r2SCAN+rVV10 predicts that BiY6Te5 [C2/m] has a worst-axis resistivity scaling figure of merit ρ0 × λ of 18.1 ×10⁻¹⁶ Ω m².
r2SCAN predicts that Rh2HfAl [I4/mmm] has a worst-axis resistivity scaling figure of merit ρ0 × λ of 67.8 ×10⁻¹⁶ Ω m².
r2SCAN predicts that Ga2Ni2MgY [P-3m1] has a worst-axis resistivity scaling figure of merit ρ0 × λ of 16.7 ×10⁻¹⁶ Ω m².
r2SCAN gives alpha-AuTi a worst-axis resistivity scaling figure of merit ρ0 × λ of 26.5 ×10⁻¹⁶ Ω m².
r2SCAN predicts that Al3CuPd2Y3 [P-62m] has a worst-axis resistivity scaling figure of merit ρ0 × λ of 21.7 ×10⁻¹⁶ Ω m².
r2SCAN gives BiCa3O6 [R-3] a worst-axis resistivity scaling figure of merit ρ0 × λ of 50.1 ×10⁻¹⁶ Ω m² and a charge-current spin polarization Pj of -100 %.
r2SCAN gives AuPtRh2Ba6 [R3] a worst-axis resistivity scaling figure of merit ρ0 × λ of 41.5 ×10⁻¹⁶ Ω m².
r2SCAN gives BiPd14Y [P4/mmm] a worst-axis resistivity scaling figure of merit ρ0 × λ of 15.4 ×10⁻¹⁶ Ω m².
r2SCAN+rVV10 gives VHf3Te8 [R-3m] a worst-axis resistivity scaling figure of merit ρ0 × λ of 188 ×10⁻¹⁶ Ω m² and a charge-current spin polarization Pj of -56 %.
r2SCAN gives Nb4GaAlC2 [P-6m2] a worst-axis resistivity scaling figure of merit ρ0 × λ of 39.4 ×10⁻¹⁶ Ω m².
r2SCAN gives BiInCoLa4 [Cmcm] a worst-axis resistivity scaling figure of merit ρ0 × λ of 43.1 ×10⁻¹⁶ Ω m².
r2SCAN predicts that TaNb2W [P4/mmm] has a worst-axis resistivity scaling figure of merit ρ0 × λ of 5.60 ×10⁻¹⁶ Ω m².
r2SCAN predicts that Ga12TiSc3 [P4/mmm] has a worst-axis resistivity scaling figure of merit ρ0 × λ of 13.6 ×10⁻¹⁶ Ω m².
r2SCAN predicts that RhGeRuO6 [P4_2nm] has a worst-axis resistivity scaling figure of merit ρ0 × λ of 120 ×10⁻¹⁶ Ω m² and a charge-current spin polarization Pj of 100 %.
r2SCAN gives Ga2IrRhY2 [Pmc2_1] a worst-axis resistivity scaling figure of merit ρ0 × λ of 25.3 ×10⁻¹⁶ Ω m².
r2SCAN gives Mg8Ir2Zn [C2/m] a worst-axis resistivity scaling figure of merit ρ0 × λ of 29.9 ×10⁻¹⁶ Ω m².